Calculated properties

[HSE06] copper(I) aluminate [I-42d]: ΔHf = -2.0 eV atom⁻¹
[r2SCAN] ReAs₄ [P-1]: ΔHf = -0.1 eV atom⁻¹
[r2SCAN] Zr₈N₅ [P-4m2], dilute Y impurity: Zr-site substitutional solution enthalpy of Y = 0.16 eV, enthalpy of solution of Y substituting for Zr at the solubility limit = 0.49 eV, volume change per Y atom substituting for Zr = 4.9 Å³
[r2SCAN] MgPd₃Ga₂ [P-3m1]: bulk modulus B0 = 130 GPa